Calculated properties

1. Si₀.₅Ge₀.₅(100)(2×1) with one F per dimer atom, etch step (*Ge)(*GeF)(*Si)SiF → the surface without it + SiF2(g) (SiF2 leaving, with its neighbour's F), initial first coordination shell of one Si: F, Si, Ge and Ge at 1.59, 2.36, 2.39 and 2.47 Å respectively, in-plane cell area 1.22 nm²: rev-vdW-DF2//r2SCAN+rVV10 (remark: r2SCAN+rVV10 missed its lab check on barriers; for the first to leave a perfect terrace; one random arrangement of the alloy; other bonds change too; the products lie above the transition state; the saddle covers only part of the step; the saddle may be that of another motion) max_(i<j) (E_j − E_i) along the reaction path, including desorption 2.57 eV
2. amorphous multicomponent oxide with In, Ga and Zn cations in a mole ratio of 1:3:6, O atom (bonded to 1 In, 1 Ga and 2 Zn; 2.52 Å from the defect) at an O vacancy holding two H (charge +2; as one H on metal and a hydroxyl; the missing O was bonded to 1 Ga and 3 Zn; nearest metals Ga at 1.7 Å, Zn at 2.0 Å, Zn at 2.1 Å, Zn at 2.4 Å and Ga at 3.3 Å): HSE06 on r2SCAN geometries (remark: such values missed their lab check; a learned potential made the glass; includes a lasting rearrangement of the glass) ¹⁷O quadrupole coupling constant (C_Q) 4.01 MHz